Simulation summary

compound  space group  functional  result
K4Na4Si3GeAs8  C2, no. 5  DFT (PBE)  mean bond length at the Ge site for 4-fold coordination 2.484 Å; mean bond length at the Si site for 4-fold coordination 2.403 Å
ordered Sn0.5Ge0.5F2  C2221, no. 20  DFT (PBEsol)  mean bond length at the Ge site for 4-fold coordination 2.042 Å
Li2ZnSiGeO6  P2, no. 3  DFT (PBE)  mean bond length at the Ge site for 4-fold coordination 1.763 Å; mean bond length at the Si site for 4-fold coordination 1.644 Å
Si3GeN4O2  P1, no. 1  DFT (PBEsol)  mean bond length at the Ge site for 4-fold coordination 1.812 Å
Si3Ge3N8  C2  DFT (PBE)  mean bond length at the Ge site for 4-fold coordination 1.860 Å; mean bond length at the Si site for 4-fold coordination 1.759 Å
SnSi2GeO8  P1, no. 1  DFT (r2SCAN)  mean bond length at the Ge site for 4-fold coordination 1.743 Å
GeSi2N4  Cc, no. 9  DFT (PBEsol)  mean bond length at the Ge site for 4-fold coordination 1.834 Å
Si3Sn2Ge  Cm, no. 8  DFT (PBEsol)  mean bond length at the Ge site for 4-fold coordination 2.546 Å; mean bond length at the Sn site for 4-fold coordination 2.595 Å
Si4Ge3C  Pm, no. 6  DFT (PBE)  mean bond length at the Ge site for 4-fold coordination 2.358 Å; mean bond length at the C site for 4-fold coordination 2.112 Å
ordered Sn0.6Si0.1Ge0.3  Pm, no. 6  DFT (r2SCAN)  mean bond length at the Ge site for 4-fold coordination 2.645 Å; mean bond length at the Si site for 4-fold coordination 2.611 Å
Li4SiGeO6  Cm, no. 8  DFT (PBEsol)  mean bond length at the Ge site for 4-fold coordination 1.773 Å; mean bond length at the Si site for 4-fold coordination 1.652 Å
ordered Ge0.25Si0.75  C2/m, no. 12  DFT (r2SCAN)  mean bond length at the Ge site for 4-fold coordination 2.403 Å